| Crystal | Space group | System | Functional | Remark | Result | observed |
|---|---|---|---|---|---|---|
| silicon carbide | F-43m, no. 216 | P = 8 GPa, hydrostatic and constant | PBEsol | - | length of lattice vector a 4.310 Å | SiC (3C, F-43m) at ambient pressure: a = 4.359 Å (300 K) |
| layered hexagonal (held flat) ZnO with La on 12.5% of the cation sites and compensating vacancies on 6.25% of the cation sites | - | stress-free, one quasi-random Zn39La6O48 cell | r2SCAN+rVV10 | not checked against measurements | unit-cell dimension a 3.451 Å; unit-cell parameter c 4.633 Å | - |
| rocksalt (RS) Zn0.67Mg0.33O supercell with 4.17 substitutional Li atoms per 100 cation sites and 2.08 compensating vacancies per 100 O sites | - | relaxed lattice parameters and positions (zero stress), one Zn30Mg16Li2O47 SQS, no configurational averaging | r²SCAN | not checked against measurements | unit-cell dimension a 4.242 Å | - |
| anatase-structured TiO2–SnO2 ordered as a (100) superlattice | - | 3 and 1 cation planes in turn, stress-free, space group Pmma, the ideal anatase cell's axes | PBEsol | not checked against measurements | length of lattice vector a 3.785 Å; b-axis lattice constant 3.854 Å; c-axis length 9.845 Å; formula-unit volume 35.90 Å3 | - |
| sulfur-substituted ZnO in the layered hexagonal structure held planar, with 8.33% of anion sites occupied by S | - | supercell of Zn48O44S4, σij = 0 for all components | LDA | not checked against measurements | unit-cell dimension a 3.404 Å; unit-cell parameter c 4.564 Å | - |
| rock salt-type AlN:Ca,Ge (16.7% Ca, 16.7% Ge, relative to all cations) | - | relaxed lattice parameters and positions (zero stress), one Al32Ca8Ge8N48 SQS, no configurational averaging | PBEsol | not checked against measurements | unit-cell dimension a 4.226 Å | - |
| ZnO (wurtzite), Na content 16.7% and In content 16.7% of cation sites | - | relaxed lattice parameters and positions (zero stress), one Zn32Na8In8O48 SQS, no configurational averaging | PBEsol | not checked against measurements | unit-cell dimension a 3.349 Å; unit-cell parameter c 5.305 Å | - |
| rs-Zn0.67Mg0.33O with 4.17% Hf and 4.17% charge-compensating vacancies on the cation sites | - | relaxed lattice parameters and positions (zero stress), one Zn28Mg16Hf2O48 SQS, no configurational averaging | PBEsol | not checked against measurements | unit-cell dimension a 4.265 Å | - |
| layered hexagonal (held flat) ZnO with Ca on 25% of the cation sites | - | clamped to the wurtzite phase's (0001) plane at -3% biaxial strain, one quasi-random Zn36Ca12O48 cell | r2SCAN+rVV10 | not checked against measurements | unit-cell dimension a 3.269 Å; unit-cell parameter c 5.451 Å | - |
| GaN with dual cation substitution by Sr (8.33%) and Hf (8.33%) in the layered-hexagonal (h-BN-type) phase, layers held planar | - | relaxed lattice parameters and positions (zero stress), one Ga40Sr4Hf4N48 SQS, no configurational averaging | LDA | not checked against measurements | unit-cell dimension a 3.394 Å; unit-cell parameter c 4.679 Å | - |
| polar orthorhombic (Pca21) ZrO2 with Mg on 6.25% of the cation sites and W on 6.25% of the cation sites | - | stress-free, one quasi-random Zr28Mg2W2O64 cell | r²SCAN | not checked against measurements | unit-cell dimension a 5.280 Å; b lattice parameter 5.047 Å; unit-cell parameter c 5.083 Å | - |
| Al0.75Sc0.25N with dual cation substitution by Mg (8.33%) and Ti (8.33%) in the layered-hexagonal (h-BN-type) phase, layers held planar | - | relaxed lattice parameters and positions (zero stress), one Al28Sc12Ti4Mg4N48 SQS, no configurational averaging | PBEsol | not checked against measurements | unit-cell dimension a 3.434 Å; unit-cell parameter c 4.269 Å | - |
| layered hexagonal (held flat) Zn0.67Mg0.33O with La on 8.33% of the cation sites and compensating vacancies on 4.17% of the cation sites | - | stress-free, one quasi-random Zn26Mg16La4O48 cell | r2SCAN+rVV10 | not checked against measurements | unit-cell dimension a 3.512 Å; unit-cell parameter c 4.383 Å | - |
| La/Cl co-substituted rutile TiO2 (1 Ti-site La and 1 O-site Cl per 16 f.u.) | - | stress-free Cm structure, most stable atomic arrangement found, ideal rutile cell setting (a ≤ b) | PBEsol | not checked against measurements; the rutile cell can't hold a distortion that may lower it; its symmetry isn't settled | length of lattice vector a 4.740 Å; b-axis lattice constant 4.740 Å; c-axis length 3.004 Å; formula-unit volume 33.64 Å3; largest absolute difference between a cell angle and 90° 4.5 degrees | - |
| AlN with dual cation substitution by Li (8.33%) and P (8.33%) in the layered-hexagonal (h-BN-type) phase, layers held planar | - | relaxed lattice parameters and positions (zero stress), one Al40Li4P4N48 SQS, no configurational averaging | PBEsol | not checked against measurements | unit-cell dimension a 3.299 Å; unit-cell parameter c 4.112 Å | - |
| GaN (wurtzite), Zn content 8.33% and Hf content 8.33% of cation sites | - | (0001) growth plane, +2% biaxial strain, disorder represented by a single quasi-random Ga40Zn4Hf4N48 supercell | r2SCAN+rVV10 | not checked against measurements | unit-cell dimension a 3.284 Å; unit-cell parameter c 5.124 Å | - |
| La-doped zinc-blende Zn0.67Mg0.33O (4.17% of cation sites) with 2.08% compensating cation vacancies | - | relaxed lattice parameters and positions (zero stress), one Zn29Mg16La2O48 SQS, no configurational averaging | r2SCAN+rVV10 | not checked against measurements | unit-cell dimension a 4.571 Å | - |
| SnAu | P6_3/mmc, no. 194 | structure type: NiAs | r²SCAN | - | length of lattice vector a 4.357 Å; c-axis length 5.607 Å | a = 4.322, c = 5.523 Å (NiAs type, 298 K) |
| wurtzite AlN with Ga on 4.17% of the cation sites and Gd on 4.17% of the cation sites | - | stress-free, one quasi-random Al44Ga2Gd2N48 cell | PBEsol | not checked against measurements | unit-cell dimension a 3.146 Å; unit-cell parameter c 5.027 Å | - |
| AlN with dual cation substitution by Zn (16.7%) and Zr (16.7%) in the layered-hexagonal (h-BN-type) phase, layers held planar | - | εxx = εyy = 0% referred to the wurtzite phase's (0001) plane, one SQS realization, Al32Zn8Zr8N48 | r²SCAN | not checked against measurements | unit-cell dimension a 3.225 Å; unit-cell parameter c 4.665 Å | - |
| rock salt-type ZnO:Na,Sc (8.33% Na, 8.33% Sc, relative to all cations) | - | relaxed lattice parameters and positions (zero stress), one Zn40Na4Sc4O48 SQS, no configurational averaging | r2SCAN+rVV10 | not checked against measurements | unit-cell dimension a 4.291 Å | - |
| rutile TiO2 with 1 Mg for Ti and 1 W for Ti in 16 formula units | - | lowest arrangement found, stress-free, space group Fmm2, the ideal rutile cell's axes a ≤ b | r2SCAN+rVV10 | not checked against measurements | length of lattice vector a 4.597 Å; b-axis lattice constant 4.597 Å; c-axis length 2.958 Å; formula-unit volume 31.25 Å3; largest absolute difference between a cell angle and 90° 0.2 degrees | - |
| La,P-codoped polar orthorhombic HfO2 (Pca2₁) with 3.12% La and 3.12% P on the cation sites | - | relaxed lattice parameters and positions (zero stress), one Hf30LaPO64 SQS, no configurational averaging | HSE06 | not checked against measurements | unit-cell dimension a 5.271 Å; b lattice parameter 5.051 Å; unit-cell parameter c 5.100 Å | - |
| perovskite BaZrO3 containing 1 Ba vacancy and 2 interstitial H per 8 formula units | - | most stable configuration found, relaxed to zero stress, Pmm2, apc ≤ bpc ≤ cpc | r2SCAN+rVV10 | not checked against measurements | length of lattice vector a 4.164 Å; b-axis lattice constant 4.184 Å; c-axis length 4.223 Å; formula-unit volume 73.57 Å3; mean octahedron–anion–octahedron bond angle 168.3 degrees | - |
| beryllium-doped ZnO, hexagonal BN-like polymorph with planarity enforced, 8.33% cation-site doping | - | εxx = εyy = 0% referred to the wurtzite phase's (0001) plane, one SQS realization, Zn44Be4O48 | r2SCAN+rVV10 | not checked against measurements | unit-cell dimension a 3.178 Å; unit-cell parameter c 4.915 Å | - |
| rutile TiO2 supercell (16 formula units) with 1 Lu and 1 Ta substituting for Ti atoms | - | stress-free Cm structure, most stable atomic arrangement found, ideal rutile cell setting (a ≤ b) | r2SCAN+rVV10 | not checked against measurements; the rutile cell can't hold a distortion that may lower it | length of lattice vector a 4.617 Å; b-axis lattice constant 4.617 Å; c-axis length 2.986 Å; formula-unit volume 31.82 Å3; largest absolute difference between a cell angle and 90° 0.3 degrees | - |
| yttrium-doped AlN, hexagonal BN-like polymorph with planarity enforced, 33.3% cation-site doping | - | εxx = εyy = +2% referred to the wurtzite phase's (0001) plane, one SQS realization, Al32Y16N48 | PBEsol | not checked against measurements | unit-cell dimension a 3.417 Å; unit-cell parameter c 4.684 Å | - |
| B3-type GaN with cation-site occupancies of 12.5% Sr and 12.5% Sn | - | relaxed lattice parameters and positions (zero stress), one Ga36Sr6Sn6N48 SQS, no configurational averaging | r2SCAN+rVV10 | not checked against measurements | unit-cell dimension a 4.670 Å | - |
| layered hexagonal ZnO with Sc donors on 12.5% of the cation sublattice and compensating metal-site vacancies on 6.25% of it, flat layers imposed | - | relaxed lattice parameters and positions (zero stress), one Zn39Sc6O48 SQS, no configurational averaging | r²SCAN | - | unit-cell dimension a 3.434 Å; unit-cell parameter c 4.509 Å | - |
| rs-MgO (16-f.u. supercell, 8 Mg replaced with Cd) | - | space group P1, single quasi-random configuration, relaxed stress-free cell, referred to pseudocubic axes a ≤ b ≤ c | PBEsol | not checked against measurements | length of lattice vector a 4.485 Å; b-axis lattice constant 4.485 Å; c-axis length 4.487 Å; formula-unit volume 22.57 Å3; largest absolute difference between a cell angle and 90° 0.4 degrees | - |
| AlN with dual cation substitution by Mg (16.7%) and Si (16.7%) in the layered-hexagonal (h-BN-type) phase, layers held planar | - | εxx = εyy = -3% referred to the wurtzite phase's (0001) plane, one SQS realization, Al32Mg8Si8N48 | LDA | not checked against measurements | unit-cell dimension a 3.007 Å; unit-cell parameter c 4.752 Å | - |
| layered hexagonal (held flat) AlN with Ga on 12.5% of the cation sites and Y on 12.5% of the cation sites | - | stress-free, one quasi-random Al36Ga6Y6N48 cell | LDA | not checked against measurements | unit-cell dimension a 3.371 Å; unit-cell parameter c 4.282 Å | - |